m-HfO₂, Sc–Cu defect pair (Sc(Hf)–Cuᵢ), charge +1, spin 1/2, about C1 symmetry, nucleus: Hf with 7 O at 2.04 to 2.27 Å, 3.76 Å from the atom with the most spin; hybrid DFT (HSE06); ∫(ρ↑ − ρ↓) dV over the atom's Voronoi cell: 0.003 electrons; Nd↑ − Nd↓ in the atom's PAW sphere: 0.002 electrons
wurtzite GaN (P6₃mc), Mn–Be defect pair (Mn(Ga)–Beᵢ), charge +2, spin 2, about Cs symmetry, nucleus: Mn with 4 N at 1.93 to 2.21 Å, part of the defect and with the most spin; r2SCAN on HSE06 geometries; ∫(ρ↑ − ρ↓) dV over the atom's Voronoi cell: 3.781 electrons
wurtzite AlN, Ti–H defect pair (Ti(Al)–Hᵢ), charge -2, spin 1, about Cs symmetry, nucleus: Ti with 1 H at 1.76 Å and 4 N at 2.11 to 2.19 Å, part of the defect and with the most spin; PBEsol on HSE06 geometries; ∫(ρ↑ − ρ↓) dV over the atom's Voronoi cell: 1.327 electrons
HfZrO₄ (Pc), F–La defect pair (FO–LaHf), polar orthorhombic phase, Hf and Zr in alternate (001) planes, charge +1, spin 1/2, on the O site with 1 Hf and 2 Zr at a mean 2.11 Å, about C1 symmetry, nucleus: La with 7 O at 2.29 to 2.98 Å and 1 F at 2.45 Å, part of the defect, 2.32 Å from the atom with the most spin; PBEsol on HSE06 geometries (remark: a lower, rearranged state exists); ∫(ρ↑ − ρ↓) dV over the atom's Voronoi cell: 0.036 electrons
c-In₂O₃, Os incorporated on the In sublattice (OsIn), charge +1, spin 1, on the In site with 6 O at a mean 2.18 Å, about Ci symmetry, nucleus: Os with 6 O at 1.99 to 2.05 Å, part of the defect and with the most spin; hybrid DFT (HSE06); ∫(ρ↑ − ρ↓) dV over the atom's Voronoi cell: 1.548 electrons; spin-up minus spin-down s occupation in the atom's PAW sphere: 0.083 electrons; p-orbital spin population in the atom's PAW sphere: 0.012 electrons; Nd↑ − Nd↓ in the atom's PAW sphere: 1.544 electrons; atomic f spin population ρf (PAW sphere): -0.010 electrons
rutile SnO₂ (P4₂/mnm), Nb–vacancy defect pair (NbSn–VSn), charge -2, spin 1/2, about C1 symmetry, nucleus: Sn with 6 O at 1.93 to 2.12 Å, 2.1 Å from the atom with the most spin; hybrid DFT (HSE06); ∫(ρ↑ − ρ↓) dV over the atom's Voronoi cell: -0.005 electrons; spin-up minus spin-down s occupation in the atom's PAW sphere: -0.004 electrons; p-orbital spin population in the atom's PAW sphere: -0.007 electrons; Nd↑ − Nd↓ in the atom's PAW sphere: -0.001 electrons; atomic f spin population ρf (PAW sphere): 0.002 electrons
zinc-blende GaAs, As–Ga defect pair (AsGa–GaAs), charge -1, spin 1/2, about C3v symmetry, nucleus: Ga with 3 Ga at 2.39 Å and 1 As at 2.49 Å, part of the defect, 4.03 Å from the atom with the most spin; PBEsol on HSE06 geometries (remark: this charge is never the stable one); ∫(ρ↑ − ρ↓) dV over the atom's Voronoi cell: 0.032 electrons
4H-SiC, Mg–Ti defect pair (MgSi–TiSi), 4H polytype, charge -1, spin 1/2, on the quasi-cubic site of Si and the quasi-cubic site of Si, about C1 symmetry, nucleus: Si with 4 C at 1.85 to 1.89 Å, 1.85 Å from the atom with the most spin, mean of 2 alike; PBEsol on HSE06 geometries; ∫(ρ↑ − ρ↓) dV over the atom's Voronoi cell: 0.008 electrons
zinc-blende GaP (F4̄3m), Ti incorporated on the Ga sublattice (TiGa), charge 0, spin 1/2, about D2 symmetry, nucleus: Ga with 4 P at 2.36 Å, 3.87 Å from the atom with the most spin, mean of 4 alike; r2SCAN on HSE06 geometries; ∫(ρ↑ − ρ↓) dV over the atom's Voronoi cell: 0.009 electrons
cubic InP (F4̄3m), Na incorporated on the In sublattice (NaIn), charge -1, spin 1/2, about C3v symmetry, nucleus: In with 4 P at 2.55 to 2.56 Å, 6.18 Å from the atom with the most spin, mean of 3 alike; DD-PBE0 on HSE06 geometries; ∫(ρ↑ − ρ↓) dV over the atom's Voronoi cell: 0.006 electrons
bixbyite Y₂O₃, F–F defect pair (FO–FO), charge -1, spin 1/2, about C1 symmetry, nucleus: Y with 4 O at 2.19 to 2.34 Å and 1 F at 2.34 Å, with the most spin; DD-PBE0 on HSE06 geometries; ∫(ρ↑ − ρ↓) dV over the atom's Voronoi cell: 0.214 electrons
hexagonal La₂O₃ (P3̄m1), Al–vacancy defect pair (AlLa–VO), charge -2, spin 1, on the O site with 4 La at a mean 2.39 Å, about C1 symmetry, nucleus: La with 6 O at 2.38 to 2.84 Å, with the most spin; r2SCAN on HSE06 geometries (remark: the ground state is unsure; probably depends on the cell's size); ∫(ρ↑ − ρ↓) dV over the atom's Voronoi cell: 0.182 electrons
c-Si, S–N defect pair (S(Si)–Nᵢ), charge 0, spin 1/2, about Cs symmetry, nucleus: Si with 4 Si at 2.35 to 2.36 Å, 3.87 Å from the atom with the most spin; DD-PBE0 on HSE06 geometries (remark: the cell is far too small for this state); ∫(ρ↑ − ρ↓) dV over the atom's Voronoi cell: 0.009 electrons
monoclinic ZrO2 (P21/c), Ta on Zr's site next to interstitial H, charge +1, spin 1/2, about C1 symmetry, nucleus: Ta with 7 O at 2.06 to 2.20 Å and 1 H at 2.36 Å, part of the defect and with the most spin; hybrid DFT (HSE06) (remark: this charge is never the stable one); ∫(ρ↑ − ρ↓) dV over the atom's Voronoi cell: 0.662 electrons; spin-up minus spin-down s occupation in the atom's PAW sphere: 0.079 electrons; p-orbital spin population in the atom's PAW sphere: 0.002 electrons; Nd↑ − Nd↓ in the atom's PAW sphere: 0.657 electrons; atomic f spin population ρf (PAW sphere): 0.001 electrons
zircon-type HfSiO₄, Si–vacancy defect pair (SiHf–VHf), charge -1, spin 1/2, about C1 symmetry, nucleus: Si with 4 O at 1.59 to 1.67 Å, part of the defect, 3.94 Å from the atom with the most spin; hybrid DFT (HSE06); ∫(ρ↑ − ρ↓) dV over the atom's Voronoi cell: 0.000 electrons
zinc-blende SiGe (F4̄3m), P–Sb defect pair (PGe–SbSi), an ordered alloy, charge +1, spin 1/2, about C3v symmetry, nucleus: Si with 4 Ge at 2.39 to 2.40 Å, 9.64 Å from the atom with the most spin, mean of 3 alike; DD-PBE0 on HSE06 geometries; ∫(ρ↑ − ρ↓) dV over the atom's Voronoi cell: 0.006 electrons
zinc-blende BN, Cr incorporated on the B sublattice (CrB), charge 0, spin 3/2, about C2v symmetry, nucleus: B with 4 N at 1.53 to 1.58 Å, 2.66 Å from the atom with the most spin, mean of 4 alike; hybrid DFT (HSE06); ∫(ρ↑ − ρ↓) dV over the atom's Voronoi cell: 0.017 electrons; spin-up minus spin-down s occupation in the atom's PAW sphere: 0.004 electrons; p-orbital spin population in the atom's PAW sphere: 0.008 electrons
rutile GeO₂ (P4₂/mnm), Ga–Si defect pair (GaGe–SiGe), charge 0, spin 1/2, about Cs symmetry, nucleus: Si with 6 O at 1.74 to 1.84 Å, part of the defect, 1.84 Å from the atom with the most spin; hybrid DFT (HSE06); ∫(ρ↑ − ρ↓) dV over the atom's Voronoi cell: -0.011 electrons; spin-up minus spin-down s occupation in the atom's PAW sphere: -0.002 electrons; p-orbital spin population in the atom's PAW sphere: -0.006 electrons; Nd↑ − Nd↓ in the atom's PAW sphere: -0.003 electrons